Calculated properties

Calculations on Ce<sub>2</sub>Ti<sub>2</sub>SiO<sub>9</sub> (C2/m) with r2SCAN+U yield an electron band mass of 2.50 m_e.